gaseous SbCl3(py), py: pyridine
functional: PBE0-D3(BJ)
dipole moment: 7.97 D
HOMO energy: -7.61 eV
theoretical HOMO-LUMO gap: 5.76 eV
zero-point energy: 246.8 kJ/mol
standard entropy at 298 K: 469 J/(mol K)
harmonic wavenumber of the strongest infrared band: 324 cm-1

dissociation of adsorbed SiF3CH3 into SiF2CH3* and F* on Si-terminated TaSi2(10-12)
functional: RPBE//rev-vdW-DF2
activation barrier from the adsorbed reactant: 1.12 eV
energy of the transition state relative to the gas-phase reactant: 1.20 eV

OH-terminated amorphous SiO2 (4.1 OH nm⁻²), surface O atom (bonded to Si, and to Si of the adsorbate; 0.4 Å below the adsorbate-free surface's top heavy atom) beside the adsorbed product of the step O-H* + Si(nPr)Cl3 → O-Si(nPr)Cl2* + HCl, coverage 0.69 per nm²
functional: PBEsol ΔSCF on r²SCAN+rVV10 geometries
remark: its lab check passed, but had no case like this; one small patch, and a learned potential made the glass; the surface is metastable, as it has a lower form; the product may have lower forms
core-level O 1s binding energy (from the vacuum level of the adsorbate-free surface, calibrated to one measured line): 538.18 eV
core-level O 1s binding-energy shift (relative to the substrate's own line): 0.02 eV

Cl substituting for Mo at the coincidence interface of tetragonal MoSi2(110) with Si-terminated 3C-SiC(111), one solute atom per 0.71 nm², matched at 4:9 surface cells, rotated by 0.1°, SiC strained by -2% and -2.3%
functional: DFT-PBEsol
remark: the same calculation in r2SCAN missed its lab check; an idealized interface, with no sites tried inside the SiC
Rice-Wang change in the work of separation per solute atom (negative if embrittling) (solute on the MoSi2 fracture surface): -2.70 eV